Computed values

With GFN1-xTB (tight binding), we obtain for GaAl3As4 (space group R3m) (-1% biaxial strain in the (0001) plane) an E_strain of 1.847 meV atom⁻¹ and an average in-plane stress (tensile positive) of -1.333 GPa.